brookite titanium dioxide (010) surface, 13.8 Å thick film / rSCAN / VBM depth below vacuum 8.22 eV [experimental value: TiO2 (anatase, I41/amd): ionisation energy = 7.3 eV (valence band maximum relative to vacuum)]
manganese selenide (001) surface in Fm-3m, #225, 5.1 Å thick film / PBE (remark: doubtful: it includes the strain energy of another functional's geometry) / specific surface energy -0.01 J m-2